Computed values

rearranged form of amorphous Si3N4 with F and NH, after replacing 1.7 N per nm² by 3 F each, 1.16 nm² cell
functional: r2SCAN+rVV10
remark: a rebuilt layer, which a real surface needn't reach; from a provisional projection; one patch of a glass that a learned potential made
⟨ICOHP⟩ of intact Si–N back bonds before modification (lifted surface Si bearing 2 added F): -8.49 eV
post-modification average ICOHP of the intact back-bonds to N from a raised surface Si coordinated to 2 added F: -7.75 eV